Simulation summary

| Compound | Symmetry | Case | lab value | Theory | Remark | Result |
|---|---|---|---|---|---|---|
| GeSiO4 | I-4m2 | - | - | PBEsol | - | low-frequency dielectric constant 10.6 |
| WMoN₂ | P-6m2, no. 187 | - | - | optB88-vdW | doubtful: it includes the strain energy of another functional's geometry | total energy with respect to the P3m1 configuration with 6% unlike-atom pairs -2.504 meV per atom |
| CaHF | F-43m, no. 216 | - | - | LDA | - | lowest Γ-point phonon frequency excluding acoustic modes (imaginary reported as negative) 280.9 cm⁻¹; average high-frequency dielectric constant 3.002; static refractive index n(0) averaged over directions 1.732; n_e − n_o 0.000 |
| Ba₄Hf₂ZrTiO₁₂ | I4mm, no. 107 | -1.5% [100] uniaxial strain | - | revPBE | doubtful | hole conductivity effective mass (directional harmonic mean) 1.285 m0 |
| Ca₂ZrSnO₆ | P4/mmm, no. 123 | - | - | HSE06@PBE | - | theoretical minimum direct band gap 4.594 eV |
| InGaAl₂Se₆ | Cm, no. 8 | +1.2% biaxial strain parallel to (001) | - | PBE | doubtful | hole conductivity effective mass (directional harmonic mean) 0.742 m0 |
| 4H-SiC | - | -2.4% biaxial strain parallel to (0001) | unstrained SiC (4H, P63mc): electron mass = 0.36 m_e (conductivity) | PBEsol | - | electron effective mass m* 0.34 m0 |
| HfNiSi | F-43m | at 4 GPa | - | PBE | - | volume 15.7 Å^3/atom |